Simulation summary

Q: What does r²SCAN-D4/SMD//B3LYP-D4 give for the aqueous-phase reaction of NH2O⁻ with Si(SiH3)2(OH)-SiH3 (Si cluster model) that breaks the Si-Si bond (associative pathway, 3 additional explicit waters, etchant concentration 1 mol/L) (remark: this method missed its lab check; the change with temperature is unreliable)?
A: The common logarithm of the transition-state theory (TST) rate per bond per second in 1 molar etchant at 80 °C is 5.2.

Q: What does LAK give for Cu3P (P-3m1, #164) (r2SCAN-relaxed structure) (remark: the lattice has imaginary phonons at 295 K in one or more functionals)?
A: The specific Sharvin conductance, (0001) plane is 0.427 ×10¹⁵ S/m², the specific Sharvin conductance, (10-10) plane is 0.558 ×10¹⁵ S/m², the specific Sharvin conductance, (11-20) plane is 0.547 ×10¹⁵ S/m² and the specific Sharvin conductance, (10-11) plane is 0.556 ×10¹⁵ S/m².

Q: What does ωB97M-V//ωB97X-D3(BJ) give for the gas-phase dissociation WO2(NMe2)⁻ → WO(NMe2)⁻ + O (remark: not checked against measurements; a ground state's spin is unsure)?
A: The 0 K dissociation energy is 8.00 eV.

Q: What does LDA give for SrTiO3 (perovskite, 4 f.u. cell, 3 Ba in place of Sr) (lowest arrangement found, (001) film clamped to the lattice of LaNiO3, space group P4mm, pseudocubic axes a ≤ b) (remark: not checked against measurements; for one orientation of the dopants)?
A: The lattice parameter a is 3.759 Å, the lattice parameter b is 3.759 Å, the lattice constant c is 4.228 Å, the V per formula unit is 59.73 Å³ and the average M–X–M angle between connected octahedra is 169.3 degrees.

Task: estimate the r2SCAN result for polar orthorhombic (Pca21) Hf0.5Zr0.5O2 with Ca on 3.12% of the cation sites and compensating vacancies on 1.56% of the O sites (ε_xx = ε_yy = -2% referred to the polar phase's (111) plane, this phase's own lowest-energy orientation, one SQS realization, Zr16Hf15CaO63) (remark: not checked against measurements).
Answer: energy referenced to the polar Pca21 film 0.0 meV per formula unit

Task: estimate the rev-vdW-DF2//r²SCAN+rVV10 result for pentakis(dimethylamido)tantalum adsorbed on a full inhibitor layer of acetic acid (bound by AcOH + OH* → C2H3O2* + H2O; 0.7 per nm²) on SiOCH model surface of methylated a-SiO2 (2.8 Si-CH3/nm², 1.4 OH/nm²) (A = 1.45 nm² per cell) (remark: not checked against measurements; one patch of a glass that a learned potential made; the slab may have a lower form).
Answer: ΔE_ads for the molecularly adsorbed state (negative = stable) -0.57 eV

Task: estimate the r²SCAN-D4//ωB97X-D3(BJ) result for the gas-phase dissociative electron attachment e⁻ + IrFCl → IrF⁻ + Cl (remark: not checked against measurements).
Answer: thermochemical threshold E_th(0 K) 2.49 eV

Task: estimate the r²SCAN+rVV10 result for a neutral O atom on N's site in H-covered GaN(000-1) surface (three-quarters of the surface atoms H-terminated, A = 1.05 nm² per cell) (remark: this method missed its lab check; the polar slab has an unscreened field).
Answer: segregation energy from the fifth atomic layer to the top atomic layer (a covered site) (negative if favourable) 0.89 eV and ΔE_seg from the 5th to the 3rd atomic layer (negative favours segregation) -0.03 eV

Task: estimate the r2SCAN result for an O atom (bonded to 1 Ga and 2 Zn; 1.73 Å from the defect) at interstitial H (charge +1; as a hydroxyl; nearest metals Ga at 2.4 Å, Zn at 2.4 Å, Zn at 2.4 Å, Zn at 2.7 Å and Zn at 2.9 Å) in a-GaZnO (Ga:Zn = 1:2) (remark: not checked against measurements; a learned potential made the glass; includes a lasting rearrangement of the glass; without the cell's charged background, about 0.2 eV higher per unit of positive charge; with the core hole its sign may differ).
Answer: initial-state chemical shift of the O 1s binding energy from its mean in the defect-free film 0.30 eV and defect-induced initial-state shift in the O 1s binding energy of the same atom 0.48 eV

Q: What does HSE06 ΔSCF on r²SCAN geometries give for a Ga atom (neighbours O at 1.79, 1.81, 1.84 and 1.90 Å; nearest metal Ga at 2.94 Å) in amorphous InGaZnO4 generated with a cooling rate of 3 K/ps (pristine structure from quench run 3) (remark: not checked against measurements; a learned potential made the glass)?
A: The Ga 2p core-level shift (CLS) from the mean Ga binding energy in the pristine film is -0.26 eV.

Q: What does harmonic transition-state theory on RPBE//rev-vdW-DF2 give for the reaction CH* → C* + H* on Si/Ti-terminated C54-TiSi2(131) (axes a < b < c) (remark: the surface itself rearranges)?
A: The log10 k_b (s⁻¹ per site, unit coverages) at 300 °C is 6.8.

Task: estimate the LAK on r²SCAN geometries result for an O atom (neighbours In at 2.05 Å (which has 5 O), In at 2.15 Å (5 O), Zn at 2.20 Å (4 O), In at 2.23 Å (6 O); 2.61 Å from the defect) at interstitial H (charge -1; as H on metal; nearest metals Zn at 1.7 Å, In at 1.9 Å, In at 2.6 Å, Zn at 2.7 Å and In at 3.0 Å) in amorphous In-Ga-Zn-O (In:Ga:Zn = 2:1:1) (remark: such values missed their lab check; a learned potential made the glass; usually not the lowest form at this charge).
Answer: ¹⁷O C_Q 3.04 MHz and EFG asymmetry parameter η 0.73

Q: What does r2SCAN give for substitutional Rh in diamond cubic Si (most stable geometry for each charge state)?
A: The (+1/0) level relative to the valence band maximum is 0.44 eV, the d(E_T − E_V)/dp, +1/0 level is -3 meV/GPa and the pressure coefficient of E_C − ε(+1/0) is -14 meV/GPa.
When Si (Fd-3m) is measured, the defect level below the conduction band is 0.54 eV (for Rh, donor, substitutional, hydrogenated sample).

Task: estimate the r²SCAN+rVV10 result for the reaction O-H* + MoF6 → O-MoF5* + HF (first ligand exchange) on OH-terminated α-Al2O3(0001) with a bridging-OH coverage of 15.3 per nm² (A = 1.37 nm² per surface cell) (remark: not checked against measurements).
Answer: adsorption energy prior to reaction, negative for binding -0.86 eV, ΔE_rxn from the separated reactants to the separated products -0.72 eV, reaction energy ΔE, separated reactants → adsorbed products (before desorption) -1.42 eV and desorption energy of the gas-phase product 0.70 eV

Q: What does r²SCAN + Boltzmann transport with a constant mean free path give for Nb2InC MAX phase (P63/mmc, #194) (r2SCAN-relaxed structure) (remark: this method missed its lab check)?
A: The ordinary R_H (B ∥ a, B → 0, 295 K) is -1.35 ×10⁻¹⁰ m³/C, the R_H (ordinary, B → 0, B ∥ c, T = 295 K, negative if electron-like) is -0.037 ×10⁻¹⁰ m³/C and the direction-averaged ordinary low-field Hall coefficient R_H at 295 K (negative for electrons) is -0.916 ×10⁻¹⁰ m³/C.

Task: estimate the r²SCAN-D4//ωB97X-D3(BJ) result for the gas-phase dissociative ionization e⁻ + Rh(MeCp)(CO) → Rh(MeCp) + CO⁺ + 2 e⁻ (remark: not checked against measurements; a ground state's spin is unsure).
Answer: thermochemical threshold E_th(0 K) 16.26 eV

Task: estimate the r²SCAN+rVV10 result for the band of the Ru-O stretch of O bonded to Mo and Ru (mixed with the skeletal bend at Mo bonded to Cl, two O and three Ru; Mo-Cl stretch of Cl bonded to Mo; the higher in wavenumber of 2 such; one mode per cell) at the reacting site after the step MoO2Cl2 → MoO2Cl* + Cl* on bare Ru(0001) (1.0 nm² cell) (remark: the product may have lower forms).
Answer: average length of the stretching bonds 2.071 Å, bond-projected interatomic force constant in Cartesian coordinates 7.1 eV/Å² and relative weight of the specified vibration in the band 55 %

Task: estimate the rev-vdW-DF2 result for substitutional O on one Si site 5.3 Å below the Si-terminated ZrSi2(021) surface (axes c < a < b, O relaxes off the site) (remark: this method missed its lab check on pure metals).
Answer: substitution energy of O for Si (O referenced to gas-phase H2O minus H2, Si to solid Si) 1.89 eV

Q: What does r2SCAN give for an O-for-F substitution adjacent to interstitial H in fluorite CaF2 (charge 0, C3v symmetry, atom: the defect's H, with 1 O and 3 Ca as neighbours)?
A: The largest principal self-force constant with all other atoms frozen is 48.8 eV/Å², the intermediate principal value of the onsite force-constant tensor Φ_ii (all other atoms clamped) is 2.30 eV/Å², the lowest eigenvalue of the single-atom Hessian (all other atoms frozen) is 2.28 eV/Å² and the harmonic ZPE(H) − ZPE(D) is 92 meV.

Task: estimate the PBE0-D3(BJ)//ωB97X-D3(BJ) result for the gas-phase ion-pair dissociation e⁻ + OsO2F2 → OsO2F⁺ + F⁻ + e⁻ (remark: not checked against measurements).
Answer: thermochemical threshold E_th(0 K) 10.41 eV

Q: What does rev-vdW-DF2//PBE0-D3(BJ) give for the gas-phase reaction SiCl3CH2CHCH2 → CH2CHCH2 + SiCl3 (remark: not checked against measurements)?
A: The reaction enthalpy at 298 K is 289.6 kJ mol⁻¹.

Q: What does HSE06 give for F interstitial in amorphous In-Ga-Zn-O (In:Ga:Zn = 10:1:1) (site occupied as fluoride at defect charge -1, F lying 2.10 Å from one Zn and 2.17 and 2.35 Å from two In cations, electron chemical potential at the CBM, ½F2 reference state) (remark: a learned potential made the glass; not checked against measurements; one site in one model)?
A: The defect formation energy, q = -1 is -2.78 eV.

Task: estimate the optB88-vdW//rev-vdW-DF2 result for the reaction Co(acac)3(g) + 2 SiH2I2(g) → CoSi2(s) + 2 CH3CCH(g) + 3 CH2CO(g) + 3 CO(g) + 7/2 H2(g) + 4 HI(g) (acac: acetylacetonate) (remark: this method missed its lab check, putting depositions too far uphill).
Answer: ΔE_el for the reaction 14.72 eV, reaction Gibbs energy at 200 °C with all gaseous species at partial pressures of 1 bar 4.10 eV, reaction Gibbs energy at 300 °C with all gaseous species at partial pressures of 1 bar 2.23 eV and reaction Gibbs energy at 400 °C with all gaseous species at partial pressures of 1 bar 0.36 eV

Q: What does rev-vdW-DF2//r²SCAN+rVV10 give for the reaction Mo(CO)6 → Mo(CO)6* (between the inhibitors) at a full inhibitor layer of (dimethylamino)trimethylsilane (bound by SiMe3(NMe2) → SiC5H14N* + ½ H2; 2.0 per nm²) on clean molybdenum (110) surface (A = 1.54 nm² per cell) (remark: not checked against measurements; other bonds change too; the inhibitors move aside, over an unknown barrier)?
A: The reaction energy with the products still adsorbed, referenced to the separated reactants is -3.09 eV.

Task: estimate the scalar-relativistic r²SCAN result for the neon–tin neutral-atom pair in isolation (screened-to-unscreened ratio of the internuclear potential, for the lowest state found) (remark: not checked against measurements).
Answer: φ(r = 0.5 Å) 0.0686, φ(r = 0.6 Å) 0.0465, φ(r = 0.7 Å) 0.0328, φ(r = 0.8 Å) 0.0239, φ(r = 0.9 Å) 0.0176 and φ(r = 1 Å) 0.0123

Q: What does r²SCAN+rVV10 give for HNMe2 adsorbed on bare AlN(10-10) (molecular adsorption, coverage 1.08 nm⁻²)?
A: The surface deformation energy is 0.21 eV, the distortion energy of the adsorbate, E_dist,ads is 0.09 eV, the interaction energy of the deformed adsorbate and surface is -2.57 eV and the adsorption energy contribution from nonlocal vdW correlation is -0.29 eV.

Task: estimate the RPBE result for Si_Ca-V_Ca pair in CaSi (Cmcm, #63) (remark: not checked against measurements).
Answer: E_b for Ca vacancy and Si on Ca's site (> 0 is attractive) 0.16 eV

Task: estimate the LAK on r²SCAN geometries result for an O atom (bonded to 3 In and 1 Zn; 3.61 Å from the defect) at interstitial H (charge -1; as H on metal; nearest metals Zn at 1.7 Å, Zn at 1.7 Å, Zn at 1.8 Å, In at 2.9 Å and Zn at 3.3 Å) in amorphous In-Ga-Zn-O (In:Ga:Zn = 5:1:6) (remark: such values missed their lab check; a learned potential made the glass; usually not the lowest form at this charge; includes a lasting rearrangement of the glass).
Answer: ¹⁷O C_Q 1.86 MHz

Q: What does r²SCAN ΔSCF on r²SCAN+rVV10 geometries give for a surface Hf atom (bonded to 6 O, and to F of the adsorbate; 3.1 Å below the adsorbate-free surface's top heavy atom) beside reacted XeF2 (split into Xe (with no bond to the surface) and 2 × F (on Hf)) on non-crystalline HfO2 carrying 6.7 OH per nm² of surface (adsorption density 0.84 nm⁻²) (remark: its lab check passed, but had no case like this; one small patch, and a learned potential made the glass; other products may be lower; less sure for a transition metal in a compound)?
A: The XPS chemical shift of Hf 4f7/2 from the substrate component is 0.19 eV, the initial-state term of ΔE_B(Hf 4f7/2) relative to the substrate line is -0.04 eV and the final-state contribution to the Hf 4f7/2 core-level shift relative to the substrate peak is 0.23 eV.

Task: estimate the TASK on r²SCAN geometries result for SiGe (F-43m) with a substitutional aluminum concentration of 1.5×10²¹ cm⁻³ (6.25% of the germanium sublattice) (non-SOC calculation, ordered alloy host at its undoped r2SCAN lattice constants, periodic neutral impurity array) (remark: not checked against measurements).
Answer: penetration of the Fermi level into the valence band 0.460 eV and energy difference between the conduction band edge and the Fermi level (E_c − E_F) 1.471 eV

Task: estimate the RPBE result for the asymmetric 46.4° grain boundary (12 -11 5)/(16 -3 -5) (Σ29) in fcc Ir (remark: not checked against measurements).
Answer: γ_GB 1.74 J/m2

Q: What does PBEsol give for scandium- and tantalum-doped TiO2 anatase (1 Sc and 1 Ta in place of titanium in 8 formula units) (most stable configuration found, cell and ions fully relaxed, P-42m symmetry) (remark: not checked against measurements)?
A: The lowest zone-centre optical mode frequency (24-atom cell, LO–TO splitting neglected) is 51 1/cm and the highest Γ-point optical phonon frequency (24-atom cell, without LO-TO splitting) is 865 1/cm.